DFT results

Crystal, Space group, Case, Functional, Remark, PL band width W(0 K) for electron capture by the +1 state [eV]
monoclinic hafnium(IV) oxide, #14, "Nᵢ-Ti_Hf associate, net spin moment: 0 μB for charge +1, 1 μB for charge 0, metastable defect configuration for charge +1", DD-r²SCAN, a lower electronic state was found; one charge is never the lowest (negative U); such values missed their lab check, 0.58